Computed values

Cd2Hg2SSeTe2 (space group Cmm2, orthorhombic) by HSE06 (remark: doubtful: it includes the strain energy of another functional's geometry) -> energy of mixing from Cd4SSeTe2 and Hg4SSeTe2 in the P-42m structure 5.179 meV/atom